Calculated properties

bare Cu(111), C atom (bonded to 3 H and C) of intact adsorbed MeCHO, coverage 1.14 per nm² by r²SCAN on r²SCAN+rVV10 geometries (remark: the hole is probably overscreened in this small cell; a charge-transfer final state, so the main line may lie higher) => q_Bader(C) with the core hole (hole charge included) -1.10 e, Bader electron gain ΔN of the adsorbate in response to core ionization (overestimates the transferred charge) 0.69
OH-terminated m-HfO2(-111) (terminal OH: 2.3 nm⁻², bridging OH: 2.3 nm⁻²), C atom (bonded to 3 H and C; one of 2 alike) of intact adsorbed iPrOH, 0.76 nm⁻² coverage by r²SCAN on r²SCAN+rVV10 geometries => C Bader charge (ground state) 0.03 e, q_Bader(C) with the core hole (hole charge included) -1.11 e, Bader electron gain ΔN of the adsorbate in response to core ionization (overestimates the transferred charge) 0.09
bare Si(100), with buckled dimers (p(2×2)), C atom (in CH3Zn; bonded to 3 H and Zn) of reacted ZnMe2 (split into CH3Zn (on Si) and CH3 (on Si)), coverage 0.85 per nm² by r²SCAN on r²SCAN+rVV10 geometries (remark: other products may be lower) => C Bader charge (ground state) -0.34 e, q_Bader(C) with the core hole (hole charge included) -1.17 e, Bader electron gain ΔN of the adsorbate in response to core ionization (overestimates the transferred charge) 0.44
clean Ir(111), C atom (in C9H15Pt; bonded to H, 2 C and Pt; one of 2 alike) of the adsorbed product of the step Pt(MeCp)Me3 → C9H15Pt* + H* (Pt(MeCp)Me3 dissociates at a C-H bond of the ring's methyl), 0.98 nm⁻² coverage by r²SCAN on r²SCAN+rVV10 geometries (remark: the product may have lower forms) => C Bader charge (ground state) -0.16 e, q_Bader(C) with the core hole (hole charge included) -1.23 e, Bader electron gain ΔN of the adsorbate in response to core ionization (overestimates the transferred charge) 0.74
clean RuAl(110) slab, C atom (bonded to 3 H and C; 4.0 Å above the adsorbate-free surface's top heavy atom) of intact adsorbed Si(OEt)4, 1.00 nm⁻² coverage by r²SCAN on r²SCAN+rVV10 geometries (remark: at best metastable, as a reacted form is lower) => C Bader charge (ground state) 0.05 e
am-SiO2 with a surface OH concentration of 4.1 per nm², C atom (in a molecule with no bond to the surface; bonded to 3 H and C; one of 4 alike) of intact adsorbed Si(OEt)4, 0.69 nm⁻² coverage by r²SCAN on r²SCAN+rVV10 geometries (remark: one small patch, and a learned potential made the glass; the surface is metastable, as it has a lower form) => C Bader charge (ground state) 0.03 e, q_Bader(C) with the core hole (hole charge included) -1.12 e, Bader electron gain ΔN of the adsorbate in response to core ionization (overestimates the transferred charge) 0.04, highest minus lowest initial-state C 1s core-level shift (CLS) among like atoms 0.52 eV
amorphous Si3N4 surface with 4.3 NH2 and 4.3 NH groups per nm², C atom (bonded to 3 H and N; one of 2 alike) of intact adsorbed HNMe2, 0.86 nm⁻² coverage by r²SCAN on r²SCAN+rVV10 geometries (remark: one small patch, and a learned potential made the glass; the surface is metastable, as it has a lower form) => C Bader charge (ground state) 0.30 e, q_Bader(C) with the core hole (hole charge included) -0.77 e, Bader electron gain ΔN of the adsorbate in response to core ionization (overestimates the transferred charge) 0.14, highest minus lowest initial-state C 1s core-level shift (CLS) among like atoms 0.22 eV
bare α-Al2O3(0001), C atom (bonded to 3 H and C) of intact adsorbed EtCOOH, coverage 0.73 per nm² by r²SCAN on r²SCAN+rVV10 geometries (remark: at best metastable, as a reacted form is lower) => C Bader charge (ground state) 0.02 e, q_Bader(C) with the core hole (hole charge included) -1.08 e, Bader electron gain ΔN of the adsorbate in response to core ionization (overestimates the transferred charge) 0.08